DFT results

compound & space group & system & functional & density of states within about 0.2 eV of the Fermi level [states/eV per atom] \\
\hline
Ti5Pt4Pd & P4/mmm & (110) surface, 7.9 Å film & DFT-HSE06 & 0.768 \\